At the DFT-r2SCAN level, ZnS (#216) (sheared along [11-2] on (111), cell otherwise free to relax) shows a strain normal to the plane (at 21% shear strain) of -0.5 %, a strain normal to the plane (at 24.5% shear strain) of -0.8 %, a strain normal to the plane (at 28% shear strain) of -1.1 %, a strain normal to the plane (at 31.5% shear strain) of -1.4 %, a strain normal to the plane (at 35% shear strain) of -1.8 % and a strain normal to the plane (at 38.5% shear strain) of -2.2 %.
According to DFT-r2SCAN, TiAl (#123) (L1_0, shear on (001) along [100] with the remaining stress components relaxed to zero) (remark: run without spin, though a magnetic state lies lower at the highest stress) has a strain normal to the plane (at 1.4% shear strain) of 0.0 %, a strain normal to the plane (at 3.5% shear strain) of 0.2 %, a strain normal to the plane (at 7% shear strain) of 0.8 %, a strain normal to the plane (at 10.5% shear strain) of 1.8 %, a strain normal to the plane (at 14% shear strain) of 3.2 % and a strain normal to the plane (at 17.5% shear strain) of 4.9 %.